DFT results

We ran r2SCAN+rVV10 on a self-trapped electron in WMoSe4 (P-6m2) (remark: no self-trapped carrier was found) and found that its self-trapping energy is 0.00 eV.

We ran DFT-r2SCAN on the (10-11) face of Co-Ru compound Co3Ru (No. 187) (outermost layer Ru, subsurface Co) and found that its electron work function is 4.53 eV.

When a Ti antisite on the Cu site (Ti_Cu) in sodium copper titanium sulfide (NaCuTiS3) (No. 62) is calculated with r2SCAN with HSE06 band edges (remark: further charges may be stable), the number of unpaired electrons per defect of charge +1 is 2.

We ran DFT-r2SCAN on the (110) face of strontium aluminum phosphide (Sr3Al2P4) (No. 15) (outermost layer Sr, subsurface P) and found that its average surface stress (f_xx + f_yy)/2 (positive in tension) is 0.5 N/m.

When the (001) face of cesium thallium bromide (Cs2TlBr5) (No. 62) (outermost layer CsBr3, subsurface Tl) is calculated with r2SCAN+rVV10, the surface relaxation Δz of the outer Br atoms (relative to the slab center, outward positive) is 0.03 Å and the surface relaxation Δz of the outer Cs atoms (relative to the slab center, outward positive) is -0.39 Å.

When F incorporated on the O sublattice (F_O) in lithium tantalum niobium oxide (Li8TaNb7O24) (No. 146) (site 9b at 0.02 0.67 0.22) is calculated with DFT-HSE06 (remark: further charges may be stable), the FWHM at 300 K of the luminescence from hole capture by a centre of charge 0 is 0.54 eV.

When F incorporated on the S sublattice (F_S) in ordered ZnSe0.5S0.5 (No. 115) is calculated with r2SCAN with HSE06 band edges, the no-phonon line energy for hole trapping by the defect in charge state -1 is 1.69 eV, the lattice relaxation energy for hole capture by the -1 charge state is 0.71 eV, the mean phonon energy ħω for hole capture at q = -1 is 23 meV, the classical NMP hole-capture barrier (initial charge state -1) is 0.34 eV, the PL peak position for radiative hole capture by the -1 charge state is 0.98 eV and the FWHM at 300 K of the luminescence from hole capture by a centre of charge -1 is 0.46 eV.

We ran DFT-HSE06 on H at an interstitial site (H_i) in barium platinum titanium oxide (Ba4PtTi2O10) (No. 64) (remark: further charges may be stable) and found that its (-/+) level relative to the valence band maximum is 2.79 eV and its (-/+) level's depth below the conduction band minimum is 0.92 eV.

We ran DFT-HSE06 on Li incorporated on the Ga sublattice neighboring C incorporated on the O sublattice (Li_Ga–C_O) in monoclinic Ga2O3 (remark: C_O–Li_Ga(-2) has rearranged away from the named sites) and found that its association energy for E_F at the CBM (energy cost of separating the pair) is -1.05 eV.

We ran DFT-HSE06 on the (10-10) face of langasite-type Sr3Al3NbSi2O14 (outermost layer O, subsurface Sr, from the bulk band edges) and found that its ionization potential (IP) is 7.88 eV.

When Mg on Cu's site in kesterite Cu2ZnGeS4 (I-4) (site 2c at 0 0.5 0.25, in the growth that favours it most) is calculated with r2SCAN with HSE06 band edges (remark: further charges may be stable), the defect formation energy with E_F halfway between the VBM and CBM is 0.78 eV.

We ran DFT-HSE06 on Li incorporated on the Zn sublattice (Li_Zn) in zinc molybdenum oxide (ZnMo2O7) (No. 4) (remark: further charges may be stable) and found that its (-/+) level relative to the valence band maximum is 1.26 eV and its (-/+) level's depth below the conduction band minimum is 3.60 eV.

We ran DFT-r2SCAN on the (100) face of Li-Mg-Tl compound LiMg2Tl (No. 225) (outermost layer a half layer of Mg, subsurface LiTl) and found that its E_surf is 0.61 J/m².

We ran DFT-r2SCAN on a random substitutional alloy of Sr0.75La0.25Al4 (No. 139) and found that its atomic volume is 22.0 Å3/atom.

We ran r2SCAN+rVV10 with HSE06 band edges on the Bi vacancy (V_Bi) in bismuth tin sulfide (Bi4SnS7) (No. 164) (site 2d at 1/3 2/3 0.16, in the growth that favours it most) (remark: further charges may be stable) and found that its E_f(q = +3, E_F = E_VBM) is 1.24 eV, its E_f(q = +2, E_F = E_VBM) is 0.93 eV, its E_f(q = +1, E_F = E_VBM) is 1.24 eV, its E_f(q = -1, E_F = E_VBM) is 2.17 eV, its E_f(q = -2, E_F = E_VBM) is 2.74 eV and its E_f(q = -3, E_F = E_VBM) is 2.90 eV.

When the neutral Ag vacancy (V_Ag) in C16H12Ag2N8 (No. 2) (Ag-rich) is calculated with r2SCAN+rVV10, the formation energy of the unrelaxed defect is 1.74 eV and the change in total magnetic moment is 1 Bohr magnetons.

We ran DFT-r2SCAN on Y incorporated on the Hf sublattice neighboring Sc incorporated on the Hf sublattice (Y_Hf–Sc_Hf) in ferroelectric orthorhombic HfO2 (remark: the host may rearrange around Sc_Hf–Y_Hf(+1); a lower state of Sc_Hf–Y_Hf(+1) may be missing; the host may rearrange around Sc_Hf(+1)) and found that its association energy for Sc_Hf^+ + Y_Hf^0 → (Sc_Hf-Y_Hf)^+ (energy cost of separating the pair) is 0.23 eV.

When the (110) surface of Gd3GaO6 (Cmc21) (ending in O over Gd, O and Ga, from the bulk band edges) is calculated with DFT-HSE06, the electron affinity (EA) is 0.83 eV.

We ran DFT-r2SCAN on the (111) face of Ca-Au compound CaAu5 (No. 216) (outermost layer Au, subsurface Au and Ca) and found that its electron work function is 4.62 eV.

We ran DFT-HSE06 on the (11-1) face of gadolinium oxide (GdO2) (No. 12) (outermost layer O, subsurface O and Gd, from the bulk band edges) and found that its electron affinity (EA) is 1.06 eV.

We ran DFT-r2SCAN on the (010) face of K2Cu3(SeO3)4 (No. 2) (outermost layer K, subsurface O, from the bulk band edges) and found that its ionization potential (IP) is 5.03 eV.

We ran DFT-HSE06 on H at an interstitial site (H_i) in strontium oxide (SrO3) (No. 41) and found that its (-/0) level relative to the valence band maximum is 0.90 eV and its (-/0) level's depth below the conduction band minimum is 3.59 eV.

When an O antisite on the Se site (O_Se) in Bi2O2Se (No. 15) is calculated with r2SCAN+rVV10 with HSE06 band edges (remark: further charges may be stable), the (0/2+) level relative to the valence band maximum is 0.67 eV and the (0/2+) level's depth below the conduction band minimum is 0.94 eV.

We ran r2SCAN+rVV10 with HSE06 band edges on the H vacancy (V_H) in C12H12Br2CdN2O2 (No. 2) (site 2i at 0.39 0.61 0.15) and found that its ZPL energy for electron capture by the +1 charge state is 2.05 eV, its lattice relaxation energy for electron capture by the +1 charge state is 0.34 eV, its mean phonon energy E_ph for capture of an electron by the +1 charge state is 101 meV, its classical electron capture barrier for charge state +1 is 2.20 eV, its luminescence peak if a centre of charge +1 captures an electron radiatively is 1.72 eV and its emission linewidth at 300 K for electron capture by the +1 charge state is 0.44 eV.